{"formula": "Au3Cd", "sg": "Pm-3m", "case": "at 3 GPa", "xc": "vdW-DF-C09", "calculated E_gap [eV]": 0.0}
{"formula": "Hf3V2Al3", "sg": "P63/mcm", "xc": "PBEsol", "volume [Å^3/atom]": 17}
{"formula": "Hf2ZrTiS8", "sg": "P2/m", "case": "-3% biaxial strain in the (001) plane", "xc": "SevenNet-0+D3(BJ) (machine-learned potential)", "volume [Å^3/atom]": 20}
{"formula": "Be4TeO7", "sg": "F-43m", "case": "-0.5% biaxial strain in the (111) plane", "xc": "PBE", "calculated minimum direct band gap [eV]": 1.202}